- Ru2RhPt [P4mm]: PET-MAD-S 1.6 (machine-learned potential) elastic stiffness constant C44 154.0 GPa, isotropic Poisson ratio (VRH) 0.270, vL (polycrystal) 5.478 km s⁻¹, transverse wave speed cT in a polycrystalline solid 3.076 km s⁻¹, Debye temperature derived from elastic moduli 423.0 K
- monoclinic MoInO4F [C2/m], As_O (site 3 of 3), 1 out of 16: r2SCAN energy of substitution 4.92 eV
- trigonal Ti2NbSr3O9 [P-3m1]: r2SCAN average DOS within approximately ±0.4 eV of the Fermi level 0.194 states/eV per atom
- monoclinic MoTaS3Te [P2/m], 2D slab, 1 ML: LDA average DOS within approximately ±0.2 eV of the Fermi level 0.562 states/eV per atom
- (0001)-oriented rhombohedral Sn4Ni2Pt surface [R-3m], 8.9 Å thick film: r2SCAN electron work function 3.93 eV
- hexagonal ZnCu3Mg2 [P6_3/mmc], Zn_Mg[0], 36-atom supercell, elemental reference states: HSE06 (remark: doubtful: it includes the strain energy of another functional's geometry) formation energy 0.25 eV
- trigonal Zn2RuZr3 [P-3m1], Zn_Ru[0], 36-atom supercell, elemental reference states: PBEsol formation energy 0.25 eV
- (10-10)-oriented trigonal VHf2N3 surface [P-3m1], 8.1 Å thick film: r2SCAN+SOC (remark: doubtful: it includes the strain energy of another functional's geometry) specific surface energy 2.51 J/m²